1. amorphous In-Zn-O with In:Zn = 5:1, In atom (bonded to 6 O; 3.99 Å from the defect) at an O vacancy holding one H (charge -1; as H on metal; the missing O was bonded to 3 In; nearest metals In at 1.9 Å, In at 2.0 Å, In at 3.4 Å, In at 3.5 Å and Zn at 3.5 Å): HSE06 on r2SCAN geometries (remark: such values missed their lab check, which had only other elements; a learned potential made the glass; it may ionize in a larger cell; metals trap two of the electrons, and in HSE06 such forms are almost never as stable as charge +1) quadrupole coupling constant C_Q of ¹¹⁵In 205 MHz
2. amorphous In-Ga-Zn oxide (In:Ga:Zn = 3:2:1), In atom (bonded to 6 O; 3.77 Å from the defect) at an O vacancy holding one H (charge +1; as H on metal; the missing O was bonded to 1 In, 1 Ga and 1 Zn; nearest metals Ga at 1.8 Å, In at 2.1 Å, Zn at 2.3 Å, Ga at 3.1 Å and In at 3.7 Å): HSE06 on r2SCAN geometries (remark: such values missed their lab check, which had only other elements; a learned potential made the glass) quadrupole coupling constant C_Q of ¹¹⁵In -105 MHz
3. amorphous In-Ga-O with In:Ga = 2:1, In atom (with a share of the trapped electrons; neighbours O at 2.11, 2.14, 2.29, 2.37 and 2.38 Å; nearest metal In at 2.89 Å; 1.94 Å from the defect) at an O vacancy (charge 0; the missing O was bonded to 3 In; nearest metals In at 1.6 Å, In at 1.9 Å, In at 2.3 Å, In at 3.3 Å and In at 3.5 Å): HSE06 on r2SCAN geometries (remark: such values missed their lab check, which had only other elements; a learned potential made the glass) quadrupole coupling constant C_Q of ¹¹⁵In 300 MHz, asymmetry parameter of the nuclear quadrupole interaction 0.61
4. non-crystalline In–Ga–Zn oxide with [In]:[Ga]:[Zn] = 10:1:1, In atom (bonded to 6 O; 2.74 Å from the defect) at interstitial H (charge +1; as a hydroxyl; nearest metals In at 2.7 Å, In at 2.7 Å, In at 2.7 Å, In at 3.2 Å and In at 3.2 Å): HSE06 on r2SCAN geometries (remark: such values missed their lab check, which had only other elements; a learned potential made the glass; the structure isn't a minimum in HSE06) quadrupole coupling constant C_Q of ¹¹⁵In 319 MHz
5. amorphous In-Ga-Zn oxide (In:Ga:Zn = 5:1:6), In atom (bonded to 5 O at 2.03 to 2.52 Å), defect-free, quenched sample 7: HSE06 on r2SCAN geometries (remark: such values missed their lab check, which had only other elements; a learned potential made the glass) quadrupole coupling constant C_Q of ¹¹⁵In 260 MHz
6. amorphous In-Ga-O with In:Ga = 3:1, In atom (bonded to 5 O; to 6 O without the defect; 2.23 Å from the defect) at an O vacancy (charge +2; the missing O was bonded to 3 In and 1 Ga; nearest metals In at 2.2 Å, Ga at 2.2 Å, In at 2.3 Å, In at 2.5 Å and In at 3.3 Å): HSE06 on r2SCAN geometries (remark: such values missed their lab check, which had only other elements; a learned potential made the glass; the structure isn't a minimum in HSE06) quadrupole coupling constant C_Q of ¹¹⁵In 338 MHz
7. amorphous In-Ga-O with In:Ga = 1:1, In atom (bonded to 5 O at 2.06 to 2.35 Å), no defects, quench #5: DFT-r2SCAN (remark: such values missed their lab check, which had only other elements; a learned potential made the glass) quadrupole coupling constant C_Q of ¹¹⁵In 139 MHz, asymmetry parameter of the nuclear quadrupole interaction 0.15
8. non-crystalline In–Ga–Zn oxide with [In]:[Ga]:[Zn] = 2:1:2, In atom (bonded to 5 O; to 4 O without the defect; 2.92 Å from the defect) at interstitial H (charge -1; as a hydroxyl; nearest metals Ga at 2.3 Å, Zn at 2.4 Å, In at 2.9 Å, Zn at 3.1 Å and In at 3.3 Å): LAK on r2SCAN geometries (remark: such values missed their lab check, which had only other elements; a learned potential made the glass; the structure isn't a minimum in HSE06; metals trap two of the electrons, and in HSE06 such forms are almost never as stable as charge +1; includes a lasting rearrangement of the glass; the sign means little, as η is near 1) quadrupole coupling constant C_Q of ¹¹⁵In -289 MHz
9. amorphous In-Ga-Zn oxide (In:Ga:Zn = 4:1:1), In atom (bonded to 5 O at 2.02 to 2.22 Å), defect-free, quenched sample 5: DFT-r2SCAN (remark: such values missed their lab check, which had only other elements; a learned potential made the glass) quadrupole coupling constant C_Q of ¹¹⁵In 151 MHz, asymmetry parameter of the nuclear quadrupole interaction 0.53
10. amorphous In-Zn-O with In:Zn = 1:1, In atom (bonded to 5 O; 2.91 Å from the defect) at an O vacancy (charge 0; the missing O was bonded to 1 In and 3 Zn; nearest metals In at 1.9 Å, Zn at 2.0 Å, Zn at 2.3 Å, Zn at 2.4 Å and In at 2.9 Å): LAK on r2SCAN geometries (remark: such values missed their lab check, which had only other elements; a learned potential made the glass; it may ionize in a larger cell) quadrupole coupling constant C_Q of ¹¹⁵In 290 MHz
11. amorphous In-Zn oxide (In:Zn = 2:1), In atom (bonded to 5 O; 2.94 Å from the defect) at interstitial H (charge -1; as H on metal; nearest metals Zn at 1.6 Å, Zn at 1.8 Å, Zn at 2.9 Å, In at 2.9 Å and In at 3.1 Å): HSE06 on r2SCAN geometries (remark: such values missed their lab check, which had only other elements; a learned potential made the glass; usually not the lowest form at this charge) quadrupole coupling constant C_Q of ¹¹⁵In 143 MHz
12. non-crystalline In–Ga–Zn oxide with [In]:[Ga]:[Zn] = 3:1:1, In atom (bonded to 6 O at 2.06 to 2.32 Å), no defects, quench #6: HSE06 on r2SCAN geometries (remark: such values missed their lab check, which had only other elements; a learned potential made the glass) quadrupole coupling constant C_Q of ¹¹⁵In -326 MHz
13. underdense amorphous InGaZnO4 of density 4.75 g/cm³, In atom (bonded to 4 O; to 5 O without the defect; 3.68 Å from the defect) at interstitial H (charge +1; as a hydroxyl; nearest metals Ga at 2.4 Å, Zn at 2.6 Å, In at 2.7 Å, Ga at 3.2 Å and Zn at 3.3 Å): DFT-r2SCAN (remark: such values missed their lab check, which had only other elements; a learned potential made the glass; includes a lasting rearrangement of the glass) quadrupole coupling constant C_Q of ¹¹⁵In 574 MHz, asymmetry parameter of the nuclear quadrupole interaction 0.21
14. amorphous In-Zn-O with In:Zn = 1:5, In atom (bonded to 5 O at 2.09 to 2.41 Å), no defects, quench #6: HSE06 on r2SCAN geometries (remark: such values missed their lab check, which had only other elements; a learned potential made the glass) quadrupole coupling constant C_Q of ¹¹⁵In 196 MHz
15. non-crystalline In–Ga–Zn oxide with [In]:[Ga]:[Zn] = 2:1:1, In atom (bonded to 5 O; 3.78 Å from the defect) at an O vacancy with one H 3.1 Å away (charge -1; as H on metal; the missing O was bonded to 1 Ga and 2 Zn; the metals nearest to the vacant site are Zn at 1.6 Å, Ga at 1.6 Å, Zn at 2.2 Å, Zn at 2.6 Å and In at 3.3 Å): LAK on r2SCAN geometries (remark: such values missed their lab check, which had only other elements; a learned potential made the glass; the structure isn't a minimum in HSE06; it may ionize in a larger cell; metals trap two of the electrons, and in HSE06 such forms are almost never as stable as charge +1) quadrupole coupling constant C_Q of ¹¹⁵In 234 MHz